First-principles data

Calculations on a H<sub>O</sub> center (3-fold site) in FLuO<sub>3</sub>Se in #11 (1 out of 12) with HSE yield a lattice constant a of 4.325 Å, a lattice constant b of 6.899 Å, a lattice constant c of 6.507 Å, a mean distance from the doped site to its nearest neighbour of 2.148 Å and a change in volume per atom of -0.220 %.
Calculations on HfNb<sub>2</sub>Se<sub>6</sub> in #12 with r2SCAN+D3(BJ) yield a lattice constant a of 13.82 Å, a lattice constant b of 3.570 Å, a lattice constant c of 8.800 Å, a density of 6.760 g/cm³, a mean distance to the nearest neighbour of 2.602 Å and a β of the conventional cell of 108.5 °.